First-principles data

Within r2SCAN, from the optical spectrum, PdRh3La6 (space group P21/m) is found to have an intraband plasma energy ħω_p of 1.88 eV.
Co3Fe2 (space group I4/mmm) was studied in r2SCAN, from the optical spectrum, where its intraband plasma energy ħω_p equals 6.99 eV.
Y2RaO2 (space group I4/mmm) was studied in r2SCAN+rVV10, from the optical spectrum, where its intraband plasma energy ħω_p equals 1.79 eV.
Bi3Ba6O2 (space group I4/mmm) was studied in r2SCAN+rVV10, from the optical spectrum, where its intraband plasma energy ħω_p equals 1.61 eV.
Within r2SCAN, from the optical spectrum, Pd5Te6 (space group C2/m) is found to have an intraband plasma energy ħω_p of 4.31 eV.
Hf2Ta2Rh (space group I4/mmm) was studied in r2SCAN, from the optical spectrum, where its intraband plasma energy ħω_p equals 4.80 eV.
Within r2SCAN, from the optical spectrum, TlZr3S (space group Pm-3m) is found to have an intraband plasma energy ħω_p of 3.24 eV.
Within r2SCAN, from the optical spectrum, α-CrSr2O4 is found to have an intraband plasma energy ħω_p of 1.73 eV.
MoNbS4 (space group Pm) was studied in r2SCAN, from the optical spectrum, where its intraband plasma energy ħω_p equals 2.07 eV.
Within r2SCAN, from the optical spectrum, cubic perovskite MoNaO3 is found to have an intraband plasma energy ħω_p of 5.19 eV.
Within r2SCAN, from the optical spectrum, AlFe4Zr (space group F-43m) is found to have an intraband plasma energy ħω_p of 3.24 eV.
Within r2SCAN, from the optical spectrum, Ti2CN (space group R-3m) is found to have an intraband plasma energy ħω_p of 6.35 eV.
Within r2SCAN, from the optical spectrum, Hf8C3N2 (space group C2/m) is found to have an intraband plasma energy ħω_p of 3.04 eV.
Within r2SCAN+rVV10, from the optical spectrum, L10 MnGa (space group P4/mmm) is found to have an intraband plasma energy ħω_p of 3.74 eV.
NiP (space group Pbca) was studied in r2SCAN+rVV10, from the optical spectrum, where its intraband plasma energy ħω_p equals 2.60 eV.
Within r2SCAN, from the optical spectrum, Au6NdSi2 (space group P4/mmm) is found to have an intraband plasma energy ħω_p of 5.35 eV.
Within r2SCAN, from the optical spectrum, Co3ScC (space group Pm-3m) is found to have an intraband plasma energy ħω_p of 3.31 eV.
Within r2SCAN, from the optical spectrum, CaCu5-type Cu5Y (space group P6/mmm) is found to have an intraband plasma energy ħω_p of 6.06 eV.
Within r2SCAN, from the optical spectrum, YCaSi2 (space group Pmmn) is found to have an intraband plasma energy ħω_p of 2.93 eV.
Within r2SCAN, from the optical spectrum, PdRhNb6 (space group Pm-3) is found to have an intraband plasma energy ħω_p of 2.90 eV.
Fe2CrAl (space group Fm-3m) was studied in r2SCAN, from the optical spectrum, where its intraband plasma energy ħω_p equals 3.48 eV.
Within r2SCAN, from the optical spectrum, PuSb (space group P4/mmm) is found to have an intraband plasma energy ħω_p of 3.43 eV.
Within r2SCAN, from the optical spectrum, Mn6Si2B (space group P-62m) is found to have an intraband plasma energy ħω_p of 3.93 eV.
Within r2SCAN, from the optical spectrum, TaFeB3 (space group Cmcm) is found to have an intraband plasma energy ħω_p of 3.28 eV.
Sc5GeTe5 (space group C2/m) was studied in r2SCAN, from the optical spectrum, where its intraband plasma energy ħω_p equals 2.49 eV.
Zr3O (space group R32) was studied in r2SCAN, from the optical spectrum, where its intraband plasma energy ħω_p equals 1.70 eV.
AlMgCa (space group Imma) was studied in r2SCAN, from the optical spectrum, where its intraband plasma energy ħω_p equals 5.26 eV.
Bi3Sc4Se (space group R-3m) was studied in r2SCAN, from the optical spectrum, where its intraband plasma energy ħω_p equals 2.63 eV.
CrB-type SrSi was studied in r2SCAN, from the optical spectrum, where its intraband plasma energy ħω_p equals 2.28 eV.
Ta4GeC2 (space group Cmcm) was studied in r2SCAN, from the optical spectrum, where its intraband plasma energy ħω_p equals 3.30 eV.
Zr5BSb3 (space group P63/mcm) was studied in r2SCAN, from the optical spectrum, where its intraband plasma energy ħω_p equals 2.43 eV.
Within r2SCAN, from the optical spectrum, AuPd15Ti4 (space group P4/mmm) is found to have an intraband plasma energy ħω_p of 3.26 eV.